First-principles data

## NiPt2Ta (1 0 0) (Pmmn), slab thickness = 6.6 Å
HSEsol+SOC results
remark: doubtful: it includes the strain energy of another functional's geometry
surface energy: 2.44 J/m²

## ordered Mg0.2Zn0.8Zr (1 0 1) (P4/mmm), slab thickness = 13.0 Å
r²SCAN results
surface energy: 1.78 J/m²

## Zr3ScY2N6 (0 1 0) (C2/m), slab thickness = 4.9 Å
r²SCAN results
surface energy: 2.66 J/m²

## PtLu2 (0 1 0) (Pnma), slab thickness = 9.2 Å
HSE results
remark: doubtful: it includes the strain energy of another functional's geometry
surface energy: 1.17 J/m²